According to DFT-HSE06, a neutral Mg vacancy in MgIrRhAl (F-43m) (32-atom cell, from the pure elements) (remark: doubtful: it includes the strain energy of another functional's geometry) has a defect formation energy of 3.44 eV. At the optB88-vdW level, neutral S(i) in Pt2SSe3 (P3m1, no. 156) (relative to the pure elements, supercell of 24 atoms) (remark: doubtful: it includes the strain energy of another functional's geometry) shows a defect formation energy of 1.89 eV. According to DFT-r2SCAN, neutral V(Cu) (next to 3 Ga and 6 La) in intermetallic LaCuGa (P31m, no. 157) (relative to the pure elements, supercell of 27 atoms) has a defect formation energy of 0.09 eV. At the SevenNet-0 (machine-learned potential) level, neutral V(Al) (next to 4 Al, 1 Nb and 7 Ti) in intermetallic Ti5NbAl6 (Immm, no. 71) (relative to the pure elements, supercell of 36 atoms) shows a defect formation energy of 2.40 eV. According to DFT-PBEsol, a neutral La-on-K antisite (site 1 of 2) in RbK2LaI6 (R3) (30-atom cell, from the pure elements) has a defect formation energy of 1.86 eV. At the HSE06+D3(BJ) level, neutral V(Br) (site 3 of 3) in NbSeBr3 (P2/c, no. 13) (relative to the pure elements, supercell of 40 atoms) (remark: doubtful: it includes the strain energy of another functional's geometry) shows a defect formation energy of 2.43 eV. At the DFT (LDA) level, neutral Ge(Nb) in niobium digermanide (P6422, no. 181) (27-atom cell, Ge-rich growth conditions) (remark: doubtful: it includes the strain energy of another functional's geometry) shows a defect formation energy of 2.05 eV. At the DFT-PBEsol level, a neutral Sn vacancy (12-fold site) in ZrV6Sn4 (C2/m) (33-atom cell, from the pure elements) (remark: doubtful: it relaxed to a cell whose proportions differ from the given one's by over 8%) shows a defect formation energy of 3.54 eV. According to r²SCAN+D3(BJ), neutral V(B) in NbBSe (R-3m, no. 166) (relative to the pure elements, supercell of 24 atoms) has a defect formation energy of 2.47 eV. At the PET-MAD-S 1.6 (machine-learned potential) level, neutral V(Zn) in intermetallic HfRhPtZn (I-4m2, no. 119) (relative to the pure elements, supercell of 32 atoms) shows a defect formation energy of 1.54 eV. At the r²SCAN+D3(BJ) level, neutral V(Ag) (site 2 of 3) in CsAg3F6 (cesium silver fluoride) (P1, no. 1) (relative to the pure elements, supercell of 30 atoms) (remark: doubtful: it includes the strain energy of another functional's geometry) shows a defect formation energy of 0.79 eV. At the DFT-r2SCAN level, neutral V(Pd) in Ba2PdCuP2 (barium palladium copper phosphide) (P-6m2, no. 187) (relative to the pure elements, supercell of 24 atoms) shows a defect formation energy of 1.22 eV. According to DFT-r2SCAN, neutral Co(i) in rocksalt indium nitride (Fm-3m, no. 225) (relative to the pure elements, supercell of 32 atoms) has a defect formation energy of 4.70 eV. At the DFT-r2SCAN level, neutral V(O) (next to 2 Cu) in Ba3RuCu2O9 (barium ruthenium copper oxide) (P-3m1, no. 164) (relative to the pure elements, supercell of 30 atoms) shows a defect formation energy of 0.43 eV. At the DFT (LDA) level, neutral S(Se) (site 2 of 3) in Ta2Mo2S5Se3 (P3m1, no. 156) (relative to the pure elements, supercell of 48 atoms) (remark: doubtful: it includes the strain energy of another functional's geometry) shows a defect formation energy of -0.65 eV. At the r²SCAN+rVV10 level, neutral V(Mn) in YMnSi (yttrium manganese silicide) (Pnma, no. 62) (relative to the pure elements, supercell of 24 atoms) (remark: doubtful: it includes the strain energy of another functional's geometry) shows a defect formation energy of 1.38 eV. According to SevenNet-l3i5 (machine-learned potential), a neutral K vacancy in KCu2BiCl6 (R-3) (40-atom cell, from the pure elements) has a defect formation energy of 3.14 eV. At the DFT-PBEsol level, neutral V(Ni) (4-fold site) in CoNi5S8 (cobalt nickel sulfide) (I-4m2, no. 119) (relative to the pure elements, supercell of 28 atoms) shows a defect formation energy of 1.70 eV. At the DFT-r2SCAN level, neutral V(As) in In3AlAs2Sb2 (Fmm2, no. 42) (relative to the pure elements, supercell of 32 atoms) shows a defect formation energy of 2.90 eV. At the SevenNet-0 (machine-learned potential) level, neutral V(Tl) (site 2 of 3) in intermetallic Pd13Tl9 (P-3m1, no. 164) (44-atom cell, Tl-rich growth conditions) shows a defect formation energy of 1.09 eV. According to r²SCAN+D3(BJ), a neutral Se vacancy (next to 3 Ta) in TaWS2Se2 (P3m1) (24-atom cell, from the pure elements) has a defect formation energy of 2.39 eV. According to DFT (LDA), a neutral Sn-on-Te antisite in SnGeSeTe (Pm) (32-atom cell, from the pure elements) (remark: doubtful: it includes the strain energy of another functional's geometry) has a defect formation energy of 1.27 eV. At the r²SCAN+D3(BJ)-ATM level, neutral V(Ga) in intermetallic Sc2PdGa3 (P63/mmc, no. 194) (relative to the pure elements, supercell of 36 atoms) (remark: doubtful: it includes the strain energy of another functional's geometry) shows a defect formation energy of 1.75 eV. According to PET-OMat-S (machine-learned potential), a neutral Y vacancy (site 3 of 3) in LaY5Al4 (P4/mmm) (40-atom cell, from the pure elements) has a defect formation energy of 1.60 eV.